Calculated properties

Tl$_2$PtBrCl$_3$ (#38) by HSE => calculated least direct gap 3.05 eV
LiPtCrO$_4$ (#74) by HSE => calculated least direct gap 3.30 eV
ZrTeSe (P3m1) by HSE => calculated least direct gap 0.97 eV
Hg3IBr5 (Cmc21) by HSE => calculated least direct gap 3.08 eV
Eu(OH)3 (P21/m) by r²SCAN+rVV10 => calculated least direct gap 0.80 eV
BrCl (#2) by HSE => calculated least direct gap 1.50 eV
BiF$_5$ (#20) by HSE => calculated least direct gap 4.10 eV
AcBe$_2$F$_7$ (#8) by HSE => calculated least direct gap 9.70 eV
Zn$_2$P$_2$Se$_6$ (#2) by HSE => calculated least direct gap 2.85 eV
KAuF$_4$ (#140) by HSE => calculated least direct gap 4.62 eV
Cs$_2$Ba$_2$V$_3$F$_{12}$ (#147) by r²SCAN+rVV10 => calculated least direct gap 2.76 eV
Rb$_2$Pt$_3$Se$_4$ (#166) by HSEsol => calculated least direct gap 2.37 eV, density 6.85 g/cm³, energy above competing phases 5 meV/atom
RbLaS₂ (R3̄m) by HSEsol => calculated least direct gap 3.63 eV, density 4.01 g/cm³, energy above competing phases -135 meV/atom
CrVO4-type TiPO$_4$ (#63) by HSE => calculated least direct gap 3.40 eV
TlAs$_2$O$_6$ (#162) by HSE => calculated least direct gap 2.50 eV
Bi$_2$Ni$_5$O$_{12}$ (#12) by HSE => calculated least direct gap 1.57 eV